* BaDy2MnO5 [Pnma]: r2SCAN+U specific heat cv at 298 K 0.318 J/g·K
* hexagonal Rb2TiF6 [P63mc]: r2SCAN meta-GGA (remark: without LO-TO splitting) maximum zone-center phonon frequency (no LO-TO splitting) 643 cm⁻¹
* trigonal Al2MoF9 [P-3m1]: r2SCAN+U and HSE06 wavenumber of the most intense infrared band 614 cm⁻¹, infrared intensity IIR of the strongest IR-active phonon 2102 km/mol, summed IR intensity ΣI_IR 4731 km/mol, highest LO frequency of the IR-active modes 768 cm⁻¹
* orthorhombic BaErCuSe3 [Cmcm], calculated at 300 K: r2SCAN+rVV10 median speed of the phonons responsible for heat conduction along the hardest heat-flow direction 1.5 km s⁻¹, median lifetime of phonons carrying heat along the worst-conducting direction 20 ps